DFT results

HfPtS4 [P2/m], sheet, 1 layer by PBE+D3(BJ) => electron affinity χ 5.1 eV
MgZnI₄ [P2/m], freestanding sheet, N = 2 layers by rev-vdW-DF2 => hole conductivity effective mass (directional harmonic mean) 0.517 mₑ